DFT results

Formula; Symmetry; Case; Method; Spin density integrated over the atom's Voronoi cell [electrons]
monoclinic HfO2; P21/c; Lu on Hf's site next to W on Hf's site, charge -1, spin 1, about C1 symmetry, nucleus: Hf with 7 O at 2.04 to 2.24 Å, 3.4 Å from the atom with the most spin; r2SCAN on HSE06 geometries; 0.005
4H-SiC; #186; complex of Si-site Mg and Si-site vanadium, 4H polytype, charge -2, spin 1/2, on the quasi-cubic site of Si and the quasi-cubic site of Si, about C1 symmetry, nucleus: Si with 4 C at 1.81 to 1.90 Å, 3.1 Å from the atom with the most spin; PBEsol on HSE06 geometries; 0.009